Compound	System	Theory	Bond length from W to Cl [Å]	Shortest bond length from W to hydroxide [Å]	Longest bond length from W to hydroxide [Å]
[WCl(OH)5]²⁻ in aqueous solution	six-coordinate octahedral, total spin 1	B3LYP-D4/C-PCM with no outer waters	2.514	2.031	2.069